First-principles data

Compound & Theory & Ni-S distance (new bond, first product) [Å] & Mayer bond order between the newly bonded Ni and S atoms in the first product & Charge on Ni in the first product from Hirshfeld population analysis [e] & r(H–C) for the bond formed in the second product [Å] & Mayer bond order of the new H-C bond in the second product \\
\hline
gas-phase protolysis Ni(CH2CHCH2)Cp + CH3SH → Ni(CH2CHCH2)(CH3S) + CpH & ωB97X-D3(BJ) & 2.11 & 0.85 & 0.08 & 1.11 & 0.92 \\